- a-InGaZnO4 obtained at a quenching rate of 270 K ps⁻¹, Zn atom (neighbours O at 1.98, 2.05, 2.09 and 2.33 Å; H at 1.74 Å; nearest metal In at 3.10 Å; 1.74 Å from the defect) at interstitial H (charge -1; as H on metal; nearest metals Zn at 1.7 Å, In at 2.0 Å, Zn at 2.1 Å, Ga at 2.7 Å and Ga at 3.4 Å): LAK ΔSCF on r2SCAN geometries (remark: not checked against measurements; a learned potential made the glass; usually not the lowest form at this charge; without the cell's charged background, about 0.2 eV higher per unit of positive charge) Zn 2p core-level shift (CLS) from the mean Zn binding energy in the pristine film 0.24 eV